PET-MAD-S 1.6 (machine-learned potential) run on Ge3 N8 Zr3 [R-3m] finished: shear modulus (Hill average) = 79.60 GPa, Young's modulus (Hill average) = 212.2 GPa, elastic constant C11 = 323.6 GPa, elastic constant C12 = 161.3 GPa, elastic constant C13 = 135.4 GPa, elastic constant C33 = 393.8 GPa